r2SCAN+rVV10 predicts that the removal of one surface atom as Mo(g) on F-covered Mo(100) at a coverage of 5.1 F atoms/nm², starting from the clean surface (surface unit cell of 0.79 nm²) (remark: not checked against measurements; an upper bound; r2SCAN+rVV10's magnetism here may be an artefact) has a removal energy of the most easily removed site found, with surface species providing any ligands of 6.26 eV. rev-vdW-DF2//r2SCAN+rVV10 gives the removal of one surface atom as Al(g) on H-covered Al(110) at a coverage of 26.7 H atoms/nm², starting from the clean surface (surface unit cell of 0.90 nm²) (remark: not checked against measurements; a rebuilt layer, which a real surface needn't reach; an upper bound) a removal energy of the most easily removed site found, with surface species providing any ligands of 3.27 eV. rev-vdW-DF2//r2SCAN+rVV10 predicts that the removal of one surface atom as SiF2(g) on Si(110):H with one H on every top-layer Si atom, after uptake of 4.8 HF per nm² (surface unit cell of 1.25 nm²) (remark: not checked against measurements; a rebuilt layer, which a real surface needn't reach; an upper bound) has a removal energy of the most easily removed site found, with surface species providing any ligands of 1.81 eV. r2SCAN+rVV10 gives the removal of one surface atom as HfBr4(g) on amorphous HfO2 with 10.0 HBr nm⁻² adsorbed on the clean surface (surface unit cell of 1.20 nm²) (remark: not checked against measurements; a rebuilt layer, which a real surface needn't reach; an upper bound; one patch of a glass that a learned potential made) a removal energy of the most easily removed site found, with surface species providing any ligands of 1.66 eV. r2SCAN+rVV10 gives the removal of one surface atom as TiCl4(g) on TiN(100) + 5.6 Cl/nm² (adsorbed on the bare surface) (surface unit cell of 0.71 nm²) (remark: not checked against measurements; an upper bound) a removal energy of the most easily removed site found, with surface species providing any ligands of 5.19 eV. r2SCAN+rVV10 predicts that the removal of one surface atom as PtCl2(g) on Cl-covered Pt(111) at a coverage of 3.7 Cl atoms/nm², starting from the clean surface (surface unit cell of 0.80 nm²) (remark: not checked against measurements; an upper bound) has a removal energy of the most easily removed site found, with surface species providing any ligands of 5.19 eV. RPBE//r2SCAN+rVV10 gives the removal of one surface atom as NH3(g) on F/NH-terminated β-Si3N4(0001) (6.0 F/nm², 6.0 NH/nm²) after adsorption of 1.3 HF/nm² (surface unit cell of 1.50 nm²) (remark: not checked against measurements; a rebuilt layer, which a real surface needn't reach; an upper bound) a removal energy of the most easily removed site found, with surface species providing any ligands of 0.97 eV. rev-vdW-DF2//r2SCAN+rVV10 predicts that the removal of one surface atom as CuBr(g) on Br-covered Cu(110) at a coverage of 16.7 Br atoms/nm², starting from the clean surface (surface unit cell of 0.72 nm²) (remark: not checked against measurements; a rebuilt layer, which a real surface needn't reach; an upper bound) has a removal energy of the most easily removed site found, with surface species providing any ligands of 2.60 eV. RPBE//r2SCAN+rVV10 predicts that the removal of one surface atom as ZrF4(g) on initially bare m-ZrO2(-111) at an oxygen replacement density of 1.5 nm⁻², with 2 F taking the place of each O (surface unit cell of 1.33 nm²) (remark: not checked against measurements; an upper bound) has a removal energy of the most easily removed site found, with surface species providing any ligands of 4.02 eV. rev-vdW-DF2//r2SCAN+rVV10 gives the removal of one surface atom as CH4(g) on H-covered diamond(100) at 4.0 H atoms/nm², starting from the clean (2×1) symmetric-dimer surface (surface unit cell of 1.01 nm²) (remark: not checked against measurements; an upper bound; its electronic state is in doubt; r2SCAN+rVV10's magnetism here may be an artefact) a removal energy of the most easily removed site found, with surface species providing any ligands of 9.48 eV. r2SCAN+rVV10 gives the removal of one surface atom as SiF4(g) on F-substituted α-quartz SiO2(0001) (4.9 O nm⁻² removed from the clean siloxane surface, 2 F added per O removed) (surface unit cell of 1.44 nm²) (remark: not checked against measurements; a rebuilt layer, which a real surface needn't reach; an upper bound) a removal energy of the most easily removed site found, with surface species providing any ligands of 6.14 eV. HSE06//r2SCAN+rVV10 gives the removal of one surface atom as SnF4(g) on fluorine-terminated rutile SnO2(110) slab (4.7 on-top and 4.7 bridge-site F per nm²) that has adsorbed 0.8 HF per nm² (surface unit cell of 1.29 nm²) (remark: not checked against measurements; an upper bound; sensitive to the slab's thickness) a removal energy of the most easily removed site found, with surface species providing any ligands of 4.68 eV. HSE06//r2SCAN+rVV10 predicts that the removal of one surface atom as GaCl3(g) on surface of amorphous InGaZnO4, initially clean, on which O atoms at an areal density of 1.7 nm⁻² have each been replaced with 2 Cl (surface unit cell of 1.16 nm²) (remark: not checked against measurements; an upper bound; one patch of a glass that a learned potential made) has a removal energy of the most easily removed site found, with surface species providing any ligands of 4.94 eV. HSE06//r2SCAN+rVV10 predicts that the removal of one surface atom as GeBr4(g) on clean p(2×2)-reconstructed Ge(100) surface with asymmetric (buckled) dimers after uptake of 7.8 Br atoms/nm² (surface unit cell of 1.28 nm²) (remark: not checked against measurements; a rebuilt layer, which a real surface needn't reach; an upper bound) has a removal energy of the most easily removed site found, with surface species providing any ligands of 1.88 eV. rev-vdW-DF2//r2SCAN+rVV10 predicts that the removal of one surface atom as Ru(g) on N-covered Ru(0001) at a coverage of 7.9 N atoms/nm², starting from the clean surface (surface unit cell of 0.76 nm²) (remark: not checked against measurements; an upper bound) has a removal energy of the most easily removed site found, with surface species providing any ligands of 9.05 eV. rev-vdW-DF2//r2SCAN+rVV10 predicts that the removal of one surface atom as MoCl5(g) on monolayer MoS2 with 8.6 Cl per nm² adsorbed (surface unit cell of 1.40 nm²) (remark: not checked against measurements; a rebuilt layer, which a real surface needn't reach; an upper bound) has a removal energy of the most easily removed site found, with surface species providing any ligands of 1.34 eV. rev-vdW-DF2//r2SCAN+rVV10 predicts that the removal of one surface atom as Ni(g) on initially bare NiAl(110), after adsorbing 26.0 F per nm² (0.92 nm² cell) (remark: not checked against measurements; a rebuilt layer, which a real surface needn't reach; an upper bound) has a removal energy of the most easily removed site found, with surface species providing any ligands of 5.04 eV. rev-vdW-DF2//r2SCAN+rVV10 predicts that the removal of one surface atom as Ru(g) on bare RuO2(110) (1.18 nm² cell) (remark: not checked against measurements; an upper bound; its electronic state is in doubt) has a removal energy of the most easily removed site found, with surface species providing any ligands of 8.45 eV. RPBE//r2SCAN+rVV10 gives the removal of one surface atom as YCl3(g) on initially bare bixbyite Y2O3(111), after replacing 6.2 O per nm² by 2 Cl each (1.94 nm² cell) (remark: not checked against measurements; a rebuilt layer, which a real surface needn't reach; an upper bound) a removal energy of the most easily removed site found, with surface species providing any ligands of 1.66 eV. HSE06//r2SCAN+rVV10 predicts that the removal of one surface atom as AlF3(g) on initially bare AlN(10-10), after replacing 2.2 N per nm² by 3 F each (0.93 nm² cell) (remark: not checked against measurements; an upper bound) has a removal energy of the most easily removed site found, with surface species providing any ligands of 7.29 eV. HSE06//r2SCAN+rVV10 gives the removal of one surface atom as InF(g) on clean (110) surface of InP following HF adsorption to a coverage of 6.1 molecules/nm² (surface unit cell of 1.47 nm²) (remark: not checked against measurements; an upper bound) a removal energy of the most easily removed site found, with surface species providing any ligands of 3.04 eV. r2SCAN+rVV10 predicts that the removal of one surface atom as AlCl3(g) on hydroxylated α-Al2O3(0001) with 15.3 bridging OH/nm², after substitution of 5.1 OH/nm² by Cl (surface unit cell of 1.37 nm²) (remark: not checked against measurements; a rebuilt layer, which a real surface needn't reach; an upper bound) has a removal energy of the most easily removed site found, with surface species providing any ligands of 2.83 eV. r2SCAN+rVV10 predicts that the removal of one surface atom as InF3(g) on HF adsorbed at 3.4 nm⁻² on fluorinated bixbyite In2O3(111) bearing 3.4 bridge-bonded F per nm² (surface unit cell of 1.78 nm²) (remark: not checked against measurements; a rebuilt layer, which a real surface needn't reach; an upper bound) has a removal energy of the most easily removed site found, with surface species providing any ligands of 5.09 eV. rev-vdW-DF2//r2SCAN+rVV10 predicts that the removal of one surface atom as SiF3(g) on (100)-(2×1) Si0.5Ge0.5 with a single H on each dimer atom, after trading 4.9 H per nm² for F (surface unit cell of 1.23 nm²) (remark: not checked against measurements; a rebuilt layer, which a real surface needn't reach; an upper bound; one random arrangement of the alloy) has a removal energy of the most easily removed site found, with surface species providing any ligands of 2.90 eV. RPBE//r2SCAN+rVV10 gives the removal of one surface atom as NO(g) on initially bare cubic TaN(100), after replacing 7.8 N per nm² by O (surface unit cell of 0.77 nm²) (remark: not checked against measurements; a rebuilt layer, which a real surface needn't reach; an upper bound; its electronic state is in doubt; the starting surface has a lower form) a removal energy of the most easily removed site found, with surface species providing any ligands of 7.40 eV. rev-vdW-DF2//r2SCAN+rVV10 predicts that the removal of one surface atom as H2O(g) on HCl-modified β-Ga2O3(010) (4.4 HCl nm⁻² adsorbed, hydroxylated starting surface with terminal/bridging OH = 5.8/5.8 nm⁻²) (surface unit cell of 1.37 nm²) (remark: not checked against measurements; an upper bound) has a removal energy of the most easily removed site found, with surface species providing any ligands of 0.60 eV. rev-vdW-DF2//r2SCAN+rVV10 gives the removal of one surface atom as IrF4(g) on F-covered Ir(111) at a coverage of 15.7 F atoms/nm², starting from the clean surface (surface unit cell of 0.76 nm²) (remark: not checked against measurements; an upper bound) a removal energy of the most easily removed site found, with surface species providing any ligands of 4.01 eV. HSE06//r2SCAN+rVV10 gives the removal of one surface atom as GaF3(g) on (0001)-oriented GaN with NH2 (θ = 0.75) and NH3 (θ = 0.25) on separate top Ga atoms, after F-for-NH2 substitution at an areal density of 5.7 × 10¹⁴ cm⁻² (surface unit cell of 1.05 nm²) (remark: not checked against measurements; an upper bound; the polar slab has an unscreened field) a removal energy of the most easily removed site found, with surface species providing any ligands of 7.30 eV. r2SCAN+rVV10 gives the removal of one surface atom as SiF(g) on 4H-SiC(0001), with one H on each top Si atom, after replacing 1.0 H per nm² by F (surface unit cell of 0.98 nm²) (remark: not checked against measurements; an upper bound; on the hexagonally stacked one of this polytype's two terraces) a removal energy of the most easily removed site found, with surface species providing any ligands of 9.71 eV. r2SCAN+rVV10 predicts that the removal of one surface atom as Ni(g) on initially bare Ni(110), after adsorbing 23.6 H per nm² (0.68 nm² cell) (remark: not checked against measurements; an upper bound; its electronic state is in doubt) has a removal energy of the most easily removed site found, with surface species providing any ligands of 5.22 eV.